BiCuBaS₃ (space group P2₁/m, No. 11) by GW (G0W0 from r²SCAN) -> computed minimum direct band gap 1.511 eV
Fe₁₅Pt (space group Pm3̄m, No. 221), +1% strain along the [001] axis, no transverse cell relaxation by MEAM (force field) -> E_strain 0.943 meV atom⁻¹, uniaxial stress σ (positive in tension) 2.495 GPa
SnMoGe2 (space group Pmc21) by DFT (PBEsol) -> computed band gap Eg 0.00 eV
CoTi₂ (space group I4/mmm, No. 139), +2.4% uniaxial deformation along [110] by hybrid DFT (HSE06) -> electronic density of states near the Fermi level (within about 0.2 eV) 0.532 states/eV per atom, spin polarisation near the Fermi level 17.78 %, maximum spin magnetic moment on a single atom 1.684 Bohr magnetons, E_strain 5.111 meV atom⁻¹, uniaxial stress σ (positive in tension) 4.537 GPa